r2SCAN+rVV10 predicts that La<sub>4</sub>BBrCl<sub>4</sub> [C2/m, no. 12] has a permittivity at 633 nm (ε1) of 3.0 and a permittivity at 633 nm (ε2) of 3.4.
r²SCAN predicts that Mo<sub>5</sub>CrSi<sub>2</sub> (molybdenum chromium silicide) [P-4m2, no. 115] has a permittivity at 633 nm (ε1) of 6.3 and a permittivity at 633 nm (ε2) of 37.
r²SCAN gives CoRu2Ga3 [P4/mmm] a permittivity at 633 nm (ε1) of -0.57 and a permittivity at 633 nm (ε2) of 12.
r²SCAN predicts that intermetallic Au<sub>2</sub>CuIn [I-4m2, no. 119] has a permittivity at 633 nm (ε1) of -15 and a permittivity at 633 nm (ε2) of 14.
r²SCAN gives LaPtGe [Imm2] a permittivity at 633 nm (ε1) of 7.4 and a permittivity at 633 nm (ε2) of 16.
r²SCAN predicts that PdAuAl4 [P4/mmm] has a permittivity at 633 nm (ε1) of -12 and a permittivity at 633 nm (ε2) of 2.6.
r²SCAN predicts that intermetallic CrRhPt [I4mm, no. 107] has a permittivity at 633 nm (ε1) of -10 and a permittivity at 633 nm (ε2) of 34.
r²SCAN gives intermetallic V<sub>2</sub>CuSn [P4/mmm, no. 123] a permittivity at 633 nm (ε1) of 12 and a permittivity at 633 nm (ε2) of 24.
r²SCAN predicts that intermetallic Ti<sub>3</sub>Nb<sub>3</sub>Au<sub>2</sub> [R32, no. 155] has a permittivity at 633 nm (ε1) of -13 and a permittivity at 633 nm (ε2) of 31.
r²SCAN predicts that Ca<sub>2</sub>Pd<sub>6</sub>GeB [R-3m, no. 166] has a permittivity at 633 nm (ε1) of 0.43 and a permittivity at 633 nm (ε2) of 20.
r²SCAN gives BiSc<sub>4</sub>TeSe<sub>2</sub> [P2/m, no. 10] a permittivity at 633 nm (ε1) of 1.9 and a permittivity at 633 nm (ε2) of 8.7.
r²SCAN gives intermetallic MoRh<sub>4</sub> [I4/m, no. 87] a permittivity at 633 nm (ε1) of -22 and a permittivity at 633 nm (ε2) of 43.
r2SCAN+rVV10 predicts that Y<sub>6</sub>Ge<sub>2</sub>SbTe<sub>3</sub> [C2/m, no. 12] has a permittivity at 633 nm (ε1) of 7.7 and a permittivity at 633 nm (ε2) of 11.
r²SCAN gives MgAgAu2 [Fm-3m] a permittivity at 633 nm (ε1) of -20 and a permittivity at 633 nm (ε2) of 9.6.
r²SCAN predicts that intermetallic Mg<sub>2</sub>AgZn<sub>2</sub> [C2/c, no. 15] has a permittivity at 633 nm (ε1) of -25 and a permittivity at 633 nm (ε2) of 26.
r²SCAN gives Ru<sub>5</sub>InSi<sub>4</sub> (ruthenium indium silicide) [P4/mmm, no. 123] a permittivity at 633 nm (ε1) of 5.7 and a permittivity at 633 nm (ε2) of 14.
r²SCAN predicts that ScCo2As2 [P4/nmm] has a permittivity at 633 nm (ε1) of 6.7 and a permittivity at 633 nm (ε2) of 19.
r²SCAN predicts that intermetallic ScRhSn [P6<sub>3</sub>/mmc, no. 194] has a permittivity at 633 nm (ε1) of 1.3 and a permittivity at 633 nm (ε2) of 15.
r²SCAN predicts that intermetallic Mg<sub>7</sub>In<sub>2</sub> [P-31m, no. 162] has a permittivity at 633 nm (ε1) of -34 and a permittivity at 633 nm (ε2) of 14.
r²SCAN predicts that Sc2ZrN2 [Immm] has a permittivity at 633 nm (ε1) of -2.4 and a permittivity at 633 nm (ε2) of 15.
r²SCAN predicts that Hf<sub>2</sub>ZnAs (hafnium zinc arsenide) [P2<sub>1</sub>/m, no. 11] has a permittivity at 633 nm (ε1) of 4.2 and a permittivity at 633 nm (ε2) of 18.
r²SCAN predicts that Y<sub>5</sub>P<sub>4</sub>S [I4/m, no. 87] has a permittivity at 633 nm (ε1) of 9.7 and a permittivity at 633 nm (ε2) of 6.1.
r²SCAN predicts that intermetallic Sc<sub>3</sub>Zn<sub>4</sub>Sn<sub>2</sub> [C2/m, no. 12] has a permittivity at 633 nm (ε1) of 4.4 and a permittivity at 633 nm (ε2) of 19.
r²SCAN gives intermetallic Ca<sub>7</sub>Pt<sub>2</sub>Au<sub>2</sub> [Imm2, no. 44] a permittivity at 633 nm (ε1) of -11 and a permittivity at 633 nm (ε2) of 11.
r²SCAN gives intermetallic Sr<sub>2</sub>Mg<sub>6</sub>Ag<sub>3</sub> [P-62m, no. 189] a permittivity at 633 nm (ε1) of -16 and a permittivity at 633 nm (ε2) of 7.2.
r²SCAN gives intermetallic Nb<sub>3</sub>V<sub>2</sub>Mo<sub>3</sub> [Immm, no. 71] a permittivity at 633 nm (ε1) of -5.8 and a permittivity at 633 nm (ε2) of 28.
r²SCAN predicts that Mn<sub>3</sub>CrTe<sub>4</sub> (manganese chromium telluride) [P-3m1, no. 164] has a permittivity at 633 nm (ε1) of 12 and a permittivity at 633 nm (ε2) of 9.0.
r²SCAN gives intermetallic AgAuZn<sub>4</sub> [C2/m, no. 12] a permittivity at 633 nm (ε1) of -22 and a permittivity at 633 nm (ε2) of 22.
r²SCAN gives Ti4NbNi [P4/mmm] a permittivity at 633 nm (ε1) of -7.0 and a permittivity at 633 nm (ε2) of 24.
r²SCAN gives intermetallic ZrPdAl [Cmcm, no. 63] a permittivity at 633 nm (ε1) of -3.2 and a permittivity at 633 nm (ε2) of 17.
r²SCAN predicts that Hf2Zr [I4/mmm] has a permittivity at 633 nm (ε1) of -6.1 and a permittivity at 633 nm (ε2) of 15.
r²SCAN gives Ca<sub>3</sub>Ir<sub>2</sub>Cu<sub>2</sub>Si<sub>4</sub> (calcium iridium copper silicide) [Immm, no. 71] a permittivity at 633 nm (ε1) of 0.87 and a permittivity at 633 nm (ε2) of 14.